Computed values

formula & symmetry & case & functional & remark & result \\
\hline
CH$_3$CH$_2$C* → CH$_3$CHC* + H* on the Si/Ti-terminated C54-TiSi$_2$(131) surface (lattice parameters a < b < c) & - & - & harmonic transition-state theory on rev-vdW-DF2 & this method missed its lab check on barriers & log10 of the forward rate coefficient in s⁻¹ at 200 °C 8.3; log10 of the forward rate coefficient in s⁻¹ at 300 °C 9.2; log10 of the forward rate coefficient in s⁻¹ at 400 °C 9.8; common logarithm of the rate constant of the back reaction in s⁻¹ per site, at 300 °C and unit coverages 9.4 \\
4H-silicon carbide & - & $\mathrm{Sc_{Si}}$-$\mathrm{C_{i}}$, 4H polytype, charge -2, spin 1/2, on the quasi-cubic site of Si, about Cs symmetry, nucleus: Si with 4 C at 1.73 to 1.88 Å, 1.73 Å from the atom with the most spin, mean of 2 alike & PBEsol on HSE06 geometries & the isotropic part lacks core polarization & isotropic hyperfine interaction with the ²⁹Si nucleus 9.10 MHz; anisotropic part b of the silicon-29 hyperfine interaction (where A∥ = a + 2b) -1.05 MHz \\
reaction AlH3(N(CH3)3)* → AlH2(N(CH3)3)* + H* on Al-terminated RuAl(100) precovered with 2.5 (EtCp) per nm² & - & simulation cell of 1.61 nm² in the surface plane & harmonic transition-state theory on RPBE//rev-vdW-DF2 & the layer rearranges into a higher form than its reference, and a lower one may exist; the search may have missed a lower arrangement of the layer; may be too fast, as any rise to the separated fragments isn't counted; the reactant is unbound in this method, so this means little & log10 of the forward rate coefficient in s⁻¹ at 200 °C 1.4; log10 of the forward rate coefficient in s⁻¹ at 300 °C 3.6; log10 of the forward rate coefficient in s⁻¹ at 400 °C 5.1 \\
MgZn7Se8 & F-43m & Br on Se's site, an ordered alloy, on the 16e site with 3 Zn + 1 Mg neighbours at a mean 2.47 Å & DD-RSH-CAM + a hydrogenic model with r2SCAN's band mass & this method missed its lab check & transition level ε(+1/0) measured from the VBM 3.18 eV; transition level ε(+1/0) measured down from the CBM 0.02 eV \\
periclase (magnesium oxide) & - & point defect $\mathrm{Pt_{Mg}}$, overall spin moment 1 μB when the defect charge is +1, 2 μB when it is 0 & DFT-HSE06 & a lower electronic state was found; such values missed their lab check & relaxation energy in charge state +1, from the equilibrium geometry of charge state 0 1.60 eV; Huang–Rhys factor for lattice relaxation after the charge-state change 0 → +1, evaluated in charge state +1 23; energy of the effective phonon mode at charge +1, 1D configuration coordinate for the +1/0 transition 66 meV; relaxation energy in charge state 0, from the equilibrium geometry of charge state +1 1.76 eV; Huang–Rhys factor for lattice relaxation after the charge-state change +1 → 0, evaluated in charge state 0 26; energy of the effective phonon mode at charge 0, 1D configuration coordinate for the +1/0 transition 63 meV \\
O-deficient site (V_O) with added S close to the a-HfO$_2$/a-In$_2$O$_3$ interface & - & within non-crystalline HfO$_2$, 5.4 Å from interface no. 1 & DFT-HSE06 & one site in one model; the defect moves or rebonds away from this site; its depth differs with its charge & total spin magnetisation in charge state +4 0.00 Bohr magnetons; distance from the S atom to its nearest bonded neighbor, O, in the +4 charge state 1.606 angstrom; intrinsic atomic orbital (IAO) partial charge of S in charge state +4 0.86 e \\
monoclinic gallium oxide & - & $\mathrm{Li_{Ga}}$-$\mathrm{Ti_{Ga}}$, charge +2, spin 3/2, on the Ga site with 4 O at a mean 1.84 Å and the Ga site with 6 O at a mean 2.00 Å, about Cs symmetry, nucleus: Ga with 6 O at 1.93 to 2.06 Å, 4.4 Å from the atom with the most spin, mean of 2 alike & PBEsol on HSE06 geometries & the ground state is unsure; the isotropic part lacks core polarization & isotropic hyperfine parameter a(⁶⁹Ga) -19.4 MHz; b(⁶⁹Ga) (axial hf term, A∥ = a + 2b) -0.19 MHz \\
HfO$_2$(001) (monoclinic, hydroxylated, bridging OH at 7.6 nm⁻²) & - & C atom (in C11H24HfN3; bonded to 3 H and N; C-N 1.47 Å; one of 2 alike) of reacted HfCp(NMe2)3 (turned into C11H24HfN3 (with H from the slab, on Hf and O)), 0.95 nm⁻² coverage & HSE06 ΔSCF on r2SCAN+rVV10 geometries & its lab check passed, but had no case like this; other products may be lower & E$_B$(C 1s) (adsorbate-free surface E$_{vac}$ = 0, calibrated to one experimental line) 290.44 eV \\
gas-phase ion-pair production from TiCl$_4$(thf) by electron impact, giving TiCl$_3$(thf)⁺ + Cl⁻ & - & thf: tetrahydrofuran & r2SCAN-D4//ωB97X-D3(BJ) & not checked against measurements & thermochemical threshold E$_{th}$(0 K) 6.51 eV \\
reaction [Co(C$_5$H$_7$O$_2$)(H$_2$O)$_4$]²⁺ ⇌ [Co(C$_5$H$_7$O$_2$)(OH)(H$_2$O)$_3$]⁺ + H⁺ in aqueous solution & - & ligand, in any protonation state: acetylacetonate & LC-ωPBE-D3(BJ)/SMD//B3LYP-D4 with no outer waters and a literature proton hydration energy & the same calculation in ωB97M-V/SMD missed its lab check; the method's mean absolute error on like measurements is 4.1 log units & dissociation constant (pKa, 25 °C) 1.2 \\
single Fe adatom at a square-microfacet (A-type) step on the Co(0001) surface & - & - & transition-state theory on r2SCAN+rVV10 with RPBE's prefactor & this method missed its lab check on barriers & step-edge diffusion hop rate per path along the lower side of the step at 25 °C 9.1e+09 s⁻¹; step-edge diffusion hop rate per path along the lower side of the step at 100 °C 2.8e+10 s⁻¹; step-edge diffusion hop rate per path along the lower side of the step at 250 °C 1e+11 s⁻¹ \\
Cl_O defect in a-In-Ga-Zn-O with a cation ratio of In:Ga:Zn = 1:3:2 & - & nearest neighbors of the original O atom: Ga (1.79 Å), Zn (1.94 Å), Zn (2.10 Å), In (2.41 Å) & HISS & a learned potential made the glass; not checked against measurements; one site in one model; includes a lasting rearrangement of the glass & Fermi level, counted upwards from the conduction band minimum, at which the ion takes two electrons and parts into a neutral O vacancy and a distant ion (charge +1) -0.72 eV \\
a Si vacancy near the interface of nitrided SiO2 on Si0.75Ge0.25(110) strained to Si & - & 2.7 Å into the Si0.75Ge0.25 from interface 1, at a site bonded to 2 Ge + 2 Si & HISS & one site in one model; a nearby site is lower; a lower state of another sort isn't counted; the defect moves or rebonds away from this site; includes a wider rearrangement of the stack; its rebonding leaves an atom further out short of a bond; the same calculation in HSE06 missed its lab check & U_eff (q = -1) 0.14 eV \\
hafnium diboride & #191 & AlB$_2$-type phase, stretched in the [2$\bar{1}$$\bar{1}$0] direction under uniaxial stress conditions & DFT-r2SCAN & past the first instability in r2SCAN & volume strain ε$_V$ in tension at ε = 27.5% 19.9 %; volume strain ε$_V$ in tension at ε = 30% 21.8 %; volume strain ε$_V$ in tension at ε = 32.5% 23.8 % \\
interstitial hydrogen in amorphous indium gallium zinc oxide (In:Ga:Zn = 4:1:1) & - & E$_F$ = E$_{CBM}$, μ = ½E(H$_2$) & DD-PBE0 & a learned potential made the glass; the activation energy is too high, to judge by measurements & sample-to-sample standard deviation of the sum of the lowest formation energy and the long-range migration barrier, charge state +1 0.13 eV \\
amorphous InZnO_x (In/Zn = 1/2) & - & O atom (neighbours Zn at 1.99 Å (which has 5 O), Zn at 2.05 Å (4 O), In at 2.06 Å (4 O), Zn at 2.07 Å (5 O); 2.98 Å from the defect) at an O vacancy holding one H (charge +1; as H on metal; the missing O was bonded to 2 In and 2 Zn; nearest metals Zn at 1.9 Å, In at 2.3 Å, Zn at 2.6 Å, In at 2.7 Å and Zn at 3.1 Å) & r2SCAN ΔSCF & not checked against measurements; a learned potential made the glass; without the cell's charged background, about 0.2 eV higher per unit of positive charge & O 1s chemical shift in binding energy, referenced to the average of all O sites in the defect-free film 0.16 eV \\